Computed values

formula, case, functional, remark, result
missing O atom near the interface of amorphous Al2O3 with amorphous InGaZnO4, "a-Al2O3 side, 1.2 Å from interface 1, local coordination 2 Al + 1 Ga", HISS, one site in one model; includes a wider rearrangement of the stack; not converged with the cell's size; a lower structure may be missing; the same calculation in HSE06 missed its lab check, "effective correlation energy U (negative for negative-U behavior), charge state +1 -1.84 eV"
interstitial O near the interface of amorphous HfO2 on amorphous SiO2, "1.8 Å into the amorphous HfO2 from interface 2, bonded to 4 Hf at charge +2, bonded to 2 Hf + 1 Si at charge -2", HISS, one site in one model; includes a wider rearrangement of the stack; the defect moves or rebonds away from this site; not converged with the cell's size; its depth differs with its charge; the same calculation in HSE06 missed its lab check, "effective correlation energy U (negative for negative-U behavior), charge state -1 -1.44 eV"